Computed values

Within r2SCAN+rVV10, Na3AlTe3 (P21/c) is found to have an incompressibility of 19 GPa.
Within r2SCAN, BaAg₂GaF₈ (P-1) is found to have an incompressibility of 44 GPa.
Within r2SCAN+U, KFeCl3 (Pnma) is found to have an incompressibility of 26 GPa.
Within r2SCAN, LaIr₂In₇ (I4/mmm) is found to have an incompressibility of 83 GPa.
Co₂Ir₃ (R-3m) was studied in r2SCAN, where its incompressibility equals 299 GPa.
TiNbRh₂ (P4/mmm) was studied in r2SCAN, where its incompressibility equals 222 GPa.
Within r2SCAN, PdAl (P2₁3) is found to have an incompressibility of 166 GPa.
Within r2SCAN, ScMgAgAl (F-43m) is found to have an incompressibility of 76 GPa.
Within r2SCAN+U, barium manganese carbonate (R-3) is found to have an incompressibility of 73 GPa.
Au₈In₂Bi (P-1) was studied in r2SCAN, where its incompressibility equals 83 GPa.
Within r2SCAN, Mg4IrZn (I4/mcm) is found to have an incompressibility of 65 GPa.
Nb4GaGe (P4/mcc) was studied in r2SCAN, where its incompressibility equals 184 GPa.
Within r2SCAN, Y₅MgRh₆ (Immm) is found to have an incompressibility of 116 GPa.
BaRuIrGe2 (I-4m2) was studied in r2SCAN, where its incompressibility equals 75 GPa.
Within r2SCAN+rVV10, SrLa₅Se₆ (C2/m) is found to have an incompressibility of 71 GPa.
Mn4PdS8 (C2/m) was studied in r2SCAN, where its incompressibility equals 55 GPa.